Calculated properties

Task: estimate the RPBE result for a (101)-oriented surface of ZnPd$_{2}$Ba$_{3}$ (No. 62) (remark: relaxed again to a volume 8% larger than its try's).
Answer: DFT (RPBE) adsorption energy for H* -0.33 eV